Calculated properties

Calculations on N in place of O at the 180° domain wall on (010) in polar orthorhombic (Pca21) HfO2 (with the tetragonal pattern kept and the polar layers in register, at -2% biaxial strain across the polar axis, charge -1, defect at (0.25, 0.75, 0.25) of the non-polar parent's cell, 3-fold O site, one defect per 52 Å² of wall, wall moving with oxygen staying in its cation tetrahedron) with LDA on r2SCAN+rVV10 geometries (remark: not checked against measurements; may be far too low, as this method favours a form midway through the step) yield a barrier for the same area of wall without the defect of 0.064 eV.
With B3LYP-D4/C-PCM, we obtain for the first intermediate in the aqueous cleavage of the Si-N bond of Si(NH2)2F-NHSiH3 (a cluster model of silicon nitride) by OH⁻ (6 further explicit waters, etchant at 1 mol/L, associative path; at this point: adduct) a Si-N distance (bond to the leaving group) of 1.751 Å, a Si-O distance (new bond) of 1.788 Å and an angle between the new bond and the bond to the leaving group of 93 degrees.
Calculations on a Zn atom (with a share of the trapped electrons; neighbours O at 1.99, 2.03 and 2.15 Å; nearest metal Zn at 2.41 Å; 2.61 Å from the defect) at interstitial H (charge -1; as a hydroxyl; nearest metals Zn at 2.6 Å, Zn at 2.6 Å, Zn at 2.6 Å, Ga at 2.6 Å and Zn at 2.8 Å) in amorphous In-Ga-Zn oxide (In:Ga:Zn = 1:3:6) with r2SCAN ΔSCF (remark: not checked against measurements; a learned potential made the glass; it may ionize in a larger cell; metals trap two of the electrons, and in HSE06 such forms are almost never as stable as charge +1; includes a lasting rearrangement of the glass; without the cell's charged background, about 0.2 eV higher per unit of positive charge) yield a core-level Zn 2p binding-energy shift (relative to its element's mean in the defect-free film) of 0.02 eV.
Calculations on the reaction Ni(dmap)2* → Ni(dmap)* + dmap* on Ni/Si-terminated NiSi(111) precovered with 2.6 Si per nm² (1.54 nm² cell, dmap: 1-dimethylamino-2-propoxide) with r2SCAN+rVV10//rev-vdW-DF2 (remark: the same calculation in rev-vdW-DF2 missed its lab check on clean surfaces' barriers; the path may rise further; only an estimate, as no saddle converged) yield an activation barrier from the adsorbed reactant of 0.11 eV and an energy of the transition state relative to the gas-phase reactant of -1.94 eV.
Calculations on Sn on In's site next to interstitial H in zinc-blende InP in F-43m (charge 0, C3v symmetry, local vibrational mode: the 2nd highest of 4, a bend or wag of H across its bond to P, 2-fold degenerate) with r2SCAN yield a share of the mode's kinetic energy (on the defect's H) of 0.97 and a share of the mode's kinetic energy (on a P 1.44 Å from the defect's H) of 0.03.
Calculations on the etch step (*Ge)2(*GeH)Ge(OH) + HF(g) + HF(g) → (*Ge)2GeF(OH) + *GeH2 + HF(g) (HF breaking the Ge-Ge dimer bond, with a second HF as the proton's relay) on Ge(100)-(2×1), with one OH and one H on each dimer, and every OH on the same side of the row (at the Ge that starts bonded to O at 1.80, Ge at 2.44, Ge at 2.45 and Ge at 2.51 Å, whose 2.51 Å bond breaks, 1.28 nm² cell) with HSE06-D3(BJ)//r2SCAN+rVV10 with a ωB97M-V cluster correction (remark: r2SCAN+rVV10 missed its lab check on barriers; the relay never takes the proton) yield an activation barrier (from the adsorbed state) of 1.84 eV, a transition-state energy (relative to the separated reactants) of 0.32 eV and a reverse barrier (from an intermediate) of 1.72 eV.
Calculations on atomic C on the mixed Al/Ru-terminated RuAl(110) surface with rev-vdW-DF2 (remark: this method missed its lab check) yield a formation energy (against CH4(g) and H2(g)) of 1.25 eV.
With r2SCAN+rVV10, we obtain for NO adsorbed on fluorinated wurtzite ZnO(10-10), with 11.9 F per nm² (coverage 0.75 per nm², intact) (remark: the gap nearly closes, so it's sensitive to the cell and method; the surface is metastable, as it has a lower form) a net Bader charge on the adsorbate of 0.01 e, a vacuum level shift on adsorption of -0.15 eV and a magnitude of the adsorbate's Hirshfeld spin moment of 0.88 μB.
With PBEsol ΔSCF on HSE06 geometries, we obtain for an O atom (bonded to 1 H at 0.98 Å and 2 Al at 1.80 to 1.81 Å; bonded to the added H; 0.5 Å into the amorphous SiO2 from the interface) at interstitial H (charge +1; 1.5 Å into the amorphous SiO2 from the interface) in a stack of bilayer of a-Al2O3 on top of a-SiO2 (remark: atoms' shifts narrowly missed their lab check; one small model of the interface; includes a wider rearrangement of the stack; includes this model's interface dipole) a core-level O 1s binding-energy shift (relative to the mean line inside the amorphous Al2O3 without the defect) of 2.52 eV, an initial-state part of the O 1s shift (relative to the mean line inside the amorphous Al2O3 without the defect) of 1.82 eV and a final-state (screening) part of the O 1s shift (relative to the mean line inside the amorphous Al2O3 without the defect) of 0.70 eV.
With binary-encounter-Bethe (BEB) theory on G0W0 levels//ωB97X-D3(BJ), we obtain for gaseous ClF (name: chlorine monofluoride) (remark: not checked against measurements) an electron energy at the peak of the ionization cross section of 91 eV.
Calculations on gaseous RuOCl3 (name: trichlorooxoruthenium) with binary-encounter-Bethe (BEB) theory on G0W0 levels//ωB97X-D3(BJ) (remark: not checked against measurements) yield a total electron-impact ionization cross section at 100 eV of 15.9 Å², a total electron-impact ionization cross section at 200 eV of 12.7 Å², a total electron-impact ionization cross section at 500 eV of 7.54 Å² and a total electron-impact ionization cross section at 1000 eV of 4.58 Å².
Calculations on one impact of a neutral 15 eV Ar atom on clean (100) surface of MgO (incident along the normal, aimed at a point 0.1 Å from the highest Mg atom, on a line that passes 0.10 Å from Mg at the top and 0.09 Å from O 2.1 Å below the top, slab at 0 K, depths below the host's highest atom, negative above it) with r2SCAN molecular dynamics (remark: the total energy wasn't well conserved; one trajectory, not a mean) yield a gain in potential energy (at 97 fs) of 6.39 eV, a gain in potential energy (at 115 fs) of 5.51 eV, a gain in potential energy (at 130 fs) of 5.66 eV, a gain in potential energy (at 145 fs) of 5.05 eV and a gain in potential energy (at 187 fs) of 6.12 eV.
Calculations on polar orthorhombic (Pca21) HfO2 with Sc on 3.12% of the cation sites and P on 3.12% of the cation sites (stress-free, one quasi-random Hf30ScPO64 cell, uniform polarization reversal through the tetragonal structure) with r2SCAN (remark: the same calculation in r2SCAN+rVV10 missed its lab check; the tetragonal structure is distorted; real films switch at far lower fields) yield an intrinsic coercive field from the path's steepest slope (forward) of 52.5 MV/cm and an intrinsic coercive field from the path's steepest slope (backward) of 32.4 MV/cm.
Calculations on an Al_Ga-Mg_Ga pair in β-Ga2O3 in C2/m (energetically preferred configuration in each charge state) with HSEsol (remark: not checked against measurements) yield a lowest principal value of the elastic dipole (positive if it expands the crystal) (charge -1, Fermi level at the valence band top) of -0.7 eV, a middle principal value of the elastic dipole (positive if it expands the crystal) (charge -1, Fermi level at the valence band top) of -0.3 eV and a highest principal value of the elastic dipole (positive if it expands the crystal) (charge -1, Fermi level at the valence band top) of 0.1 eV.
With HISS, we obtain for the Ni_B defect in zincblende BAs (M_tot = 2 μ_B at q = -1, M_tot = 1 μ_B at q = -2) (remark: such barriers missed their lab check, and real ones can be far lower) a Marcus capture barrier (electron capture at charge -1) of 0.09 eV.
With HSE06 ΔSCF on r2SCAN geometries, we obtain for a Zn atom (neighbours O at 1.89, 2.00 and 2.07 Å; H at 1.56 Å; nearest metal Zn at 2.71 Å; 1.56 Å from the defect) at an O vacancy holding one H (charge -1; as H on metal; the missing O was bonded to 2 In and 1 Zn; nearest metals In at 1.8 Å, In at 1.9 Å, Zn at 2.2 Å, Ga at 3.3 Å and Zn at 3.5 Å) in non-crystalline InGaZnO4 formed by cooling at 3 kelvin per picosecond (remark: not checked against measurements; a learned potential made the glass; it may ionize in a larger cell; metals trap two of the electrons, and in HSE06 such forms are almost never as stable as charge +1; without the cell's charged background, about 0.2 eV higher per unit of positive charge) a core-level Zn 2p binding-energy shift (relative to its element's mean in the defect-free film) of 0.05 eV.